Computed values

## Hf6SnBi in Pm-3
DFT (r2SCAN) results
interband part of Im ε(ω) at a photon energy of 0.5 eV: 64
interband part of Im ε(ω) at a photon energy of 0.75 eV: 48
interband part of Im ε(ω) at a photon energy of 1 eV: 27
interband part of Im ε(ω) at a photon energy of 1.25 eV: 28
interband part of Im ε(ω) at a photon energy of 1.5 eV: 23
interband part of Im ε(ω) at a photon energy of 2 eV: 18

## LiTaO3 in Cmcm
DFT (r2SCAN) results
average Bader volume of Li: 3.5 Å3
average Bader volume of Ta: 8.9 Å3
average Bader volume of O: 13.9 Å3

## monoclinic Sr$_6$Sb$_2$AsSe in P2$_1$/c, Sb-121 Mossbauer data
r²SCAN+rVV10 results
δ$_{IS}$ (Sb, rel. to InSb): 1.16 mm/s
quadrupolar coupling constant at the Sb nucleus: 3.01 mm/s
Sb-site V$_{zz}$: -6.87 ×10²¹ V/m²
asymmetry parameter η of the Sb EFG tensor: 0.78

## NbPt4Zn3 in P4/mmm
DFT (r2SCAN) results
bulk elastic modulus: 206 GPa

## monoclinic Np$_3$LaK$_4$O$_{12}$ in C2/m
r²SCAN+U results
Np 6d electron count per atom (filled states): 1.6
occupied Np 6d band centre relative to the VBM: -3.78 eV
Np 5f electron count per atom (filled states): 3.6
occupied Np 5f band centre relative to the VBM: -1.99 eV
O 2p electron count per atom (filled states): 4.6
occupied O 2p band centre relative to the VBM: -2.78 eV

## Si5H8Cl4 in I-4
r²SCAN+rVV10 results
E$_{form}$: -0.4 eV/atom

## rhombohedral Al$_5$Ag$_{12}$La$_2$ in R$\bar{3}$m
DFT (r2SCAN) results
La 5d PDOS at E$_F$ (states/eV/La atom): 1.44
La 4f PDOS at E$_F$ (states/eV/La atom): 0.080
Ag 4d PDOS at E$_F$ (states/eV/Ag atom): 0.057
Al 3p PDOS at E$_F$ (states/eV/Al atom): 0.34

## tetragonal MgAs$_4$ in P4$_1$2$_1$2
DFT (r2SCAN) results
electron effective mass: 1.30 m₀

## Sc6Pt5Ag in Immm
DFT (r2SCAN) results
E$_{form}$: -1.1 eV/atom

## C10H9NO6 in P-1
r²SCAN+rVV10 results
average Bader volume of C: 8.7 Å3
average Bader volume of H: 5.7 Å3
average Bader volume of O: 15.3 Å3
average Bader volume of N: 7.2 Å3

## orthorhombic Au$_4$AtCl$_3$ in Cmm2
hybrid DFT (HSE06) results
calculated min. direct gap: 2.09 eV
calculated band gap including spin-orbit coupling: 1.67 eV
calculated minimum vertical band gap in the presence of SOC: 1.67 eV

## tetragonal In$_4$GeSb$_2$Te in I$\bar{4}$2m
r²SCAN+rVV10 results
In 5s electron count per atom (filled states): 1.1
occupied In 5s band centre relative to the VBM: -5.76 eV
In 5p electron count per atom (filled states): 1.8
Ge 4s electron count per atom (filled states): 1.3
occupied Ge 4s band centre relative to the VBM: -8.37 eV
Ge 4p electron count per atom (filled states): 3.0

## CaZn2Si2O7·H2O in Aea2
DFT (r2SCAN) results
elastic modulus c$_{11}$: 149 GPa
elastic modulus c$_{12}$: 63.3 GPa
elastic modulus c$_{13}$: 75.8 GPa
elastic modulus c$_{22}$: 158 GPa
elastic modulus c$_{23}$: 81.3 GPa
elastic modulus c$_{33}$: 170 GPa

## SrLa2In6 in P6/mmm
DFT (r2SCAN) results
real part of the dielectric function at 633 nm: -5.7
optical dielectric constant (imaginary part, 633 nm): 18

## triclinic Ru$_2$Bi$_4$O$_{11}$ in P$\bar{1}$
hybrid DFT (HSE06) results
calculated min. direct gap: 1.37 eV

## tetragonal MnCrYSi$_2$ in I$\bar{4}$m2
DFT (r2SCAN) results
Y local moment: -0.04 Bohr magnetons
Cr local moment: -2.78 Bohr magnetons
Mn local moment: 3.35 Bohr magnetons